Calculated properties

| Crystal | System | Functional | Remark | Result |
|---|---|---|---|---|
| corundum (Al2O3) | complex formed by substitutional carbon on the oxygen site and substitutional nitrogen on the oxygen site, charge +1, spin 1, about C1 symmetry, nucleus: Al with 5 O at 1.84 to 2.00 Å and 1 C at 2.14 Å, 2.14 Å from the atom with the most spin | PBEsol on HSE06 geometries | the ground state is unsure; the isotropic part lacks core polarization | isotropic component of the aluminum-27 hyperfine interaction 60.5 MHz; axial hyperfine coupling constant b of ²⁷Al with A∥ = a + 2b 6.15 MHz |
| Ir self-adatom on Ir(111) with 25 at.% Au in the outermost layer | - | DFT-PBEsol | not checked against measurements; the added element's arrangement is assumed | lowest hopping diffusion barrier 1.429 eV; activation energy for adatom exchange with a surface atom 1.530 eV |
| conversion of cyclo[C(CH2CH3)(SiH2)CHCHCHCH]* to cyclo[C(CH2CH3)(SiH)CHCHCHCH]* + H* over IrSi(011) (Si-terminated, axes chosen so that b < a < c) | - | rev-vdW-DF2 | the saddle has no imaginary mode on a rigid slab | TS Si···H distance (bond cleavage) 2.21 angstrom; net Bader charge of the adsorbate at the transition state -0.43 e; zero-point vibrational energy correction to the forward reaction barrier -0.03 eV |
| amorphous Si3N4 film surface with NH2 and NH site densities of 4.3 and 4.3 nm⁻², respectively | MoO2Cl2 adsorbed on a full inhibitor layer of CF3C2H4SH (bound by CF3C2H4SH + NH2* → C3H4SF3* + NH3; 3.4 per nm²), lateral cell area: 1.16 nm² | r²SCAN+rVV10 | not checked against measurements; one patch of a glass that a learned potential made; the slab has a lower form | adsorption energy for molecular (undissociated) adsorption, negative if favorable -0.56 eV |
| wurtzite GaN with Li on 12.5% of the cation sites and Nb on 12.5% of the cation sites | stress-free, one quasi-random Ga36Li6Nb6N48 cell, single domain | DFT (r2SCAN) | not checked against measurements; the gap is narrow, which makes responses unsure | piezoelectric modulus e31 -0.54 C/m²; piezoelectric modulus e15 -0.16 C/m²; e31,f -0.35 C/m² |
| AlN | carbon interstitial, charge +3, spin 1/2, about C3v symmetry, nucleus: N with 1 C at 1.47 Å and 3 Al at 1.94 to 2.01 Å, 1.47 Å from the atom with the most spin, mean of 3 alike | hybrid DFT (HSE06) | this charge is never the stable one; a lower, rearranged state exists | ¹⁴N HFC principal value A_ii (lowest in magnitude) 3.67 MHz; ¹⁴N HFC principal value A_ii (second largest in magnitude) 3.94 MHz; largest-magnitude principal component of the nitrogen-14 hyperfine interaction 18.7 MHz; core-polarization contribution to the ¹⁴N isotropic hyperfine coupling constant -3.92 MHz |
| Pca2₁ HfO2 with 6.25% Si on the cation sites | (111) layer biaxially strained by 0%, one Hf30Si2O64 quasirandom cell, no configurational averaging | DFT (LDA) | not checked against measurements | mean strain-clamped static permittivity, electronic plus ionic 23.5; clamped out-of-plane dielectric constant of the film (static) 24.7; average high-frequency dielectric constant ε_∞ 5.06; ε_a at fixed strain (static, long axis) 19.0; ε_b at fixed strain (static) 26.3; static k value along the polar c axis at fixed strain 25.1 |
| (0001)-oriented hexagonal La2O3 with a hydroxyl-terminated surface carrying 10.0 OH sites per nm² | aniline adsorbed, lateral cell area: 1.20 nm² | transition-state theory on HSE06-D3(BJ)//r²SCAN+rVV10 | not checked against measurements; includes a rearrangement of the surface; the slab has a lower form; the surface has many forms, and lower ones may exist | E_a(molecular desorption, 250 °C) in the Arrhenius rate law 1.20 eV; decadic logarithm of the molecular desorption rate constant in s⁻¹ at 150 °C 3.5; decadic logarithm of the molecular desorption rate constant in s⁻¹ at 250 °C 6.2; decadic logarithm of the molecular desorption rate constant in s⁻¹ at 350 °C 8.1; decadic logarithm of the molecular desorption rate constant in s⁻¹ at 450 °C 9.4 |